First-principles data

We ran HSE06 on MgZrSb (space group P4/nmm) and found that its elastic tensor component C33 is 166.6 GPa, its elastic tensor component C44 is 39.24 GPa, its ν (Hill average) is 0.256, its speed of sound (longitudinal, polycrystalline) is 4.871 km s⁻¹, its transverse elastic wave velocity in the polycrystal is 2.789 km s⁻¹ and its Debye temperature (elastic) is 324.0 K.
In experiments on unstrained MgSe (phase not stated), the refractive index is 2.42 (at 589 nm). In experiments on unstrained MgSe (rock-salt, Fm-3m), the electronic permittivity is 5.95. We ran r2SCAN on zinc-blende MgSe (space group F-43m) (+3% biaxial strain in the (001) plane) and found that its lowest optical phonon frequency at Γ (imaginary shown as negative) is 255.4 cm⁻¹, its mean electronic dielectric constant ε∞ is 4.259, its direction-averaged n(0) is 2.064 and its Δn (ne − no) is -0.013.
When Al5AsSb4 (space group I-4m2) is calculated with HSE06, the computed VBM–CBM gap is 1.59 eV.
When LaCu2HgSi (space group I4mm) (on the lattice of LaZn2HgSi) is calculated with r²SCAN+SOC, the computed VBM–CBM gap is 0.00 eV.
When Co3NiGa4Ge4 (space group I-42m) is calculated with LDA (remark: not the ground state; doubtful: it includes the strain energy of another functional's geometry), the mixing energy relative to CoGaGe and NiGaGe in the P4/nmm structure is 5.200 meV/atom.
When AcCuTeO6 (space group P312) (+3.6% shear strain between [11-20] and [0001]) is calculated with HSE06, the lowest optical phonon frequency at Γ (imaginary shown as negative) is 87.04 cm⁻¹.
We ran r2SCAN on Na2LiTlI4 (space group Cmmm) (+1% equibiaxial strain in (010)) and found that its computed smallest valence-to-conduction band gap at the same k-point is 3.754 eV.
When TiNi5 (space group Cmmm) is calculated with HISS, the N(E) within ~0.2 eV of EF is 0.380 states/eV per atom.